Calculated properties

Compound; Theory; Result
Rh/Rh(100) at 440 K and 0.05 ML/s; VASP (PBE); "diffusion barrier on the terrace 0.800 eV; total barrier for downward step crossing 1.03 eV; log₁₀ of the island number density in cm⁻² 12.93; uncoated seed fraction at a nominal thickness of 1 ML 30.0 %; share of atoms swapped into the seed layer 0.0 %"
Al/Al(100) (ε = −2%, T = 540 K, F = 100 ML/s); PBE; "diffusion barrier on the terrace 0.508 eV; total barrier for downward step crossing 0.563 eV"
Pd/Pd(100) at 450 K and 0.2 ML/s; VASP (PBE); "diffusion barrier on the terrace 0.737 eV; log₁₀ of the island number density in cm⁻² 12.50; uncoated seed fraction at a nominal thickness of 1 ML 30.2 %; share of atoms swapped into the seed layer 0.0 %"
Rh(100) surface kept at 390 K and dosed with copper at 0.3 ML/s; VASP (PBE); "diffusion barrier on the terrace 0.561 eV; total barrier for downward step crossing 0.402 eV; log₁₀ of the island number density in cm⁻² 12.52; uncoated seed fraction at a nominal thickness of 1 ML 7.47 %; share of atoms swapped into the seed layer 0.0 %"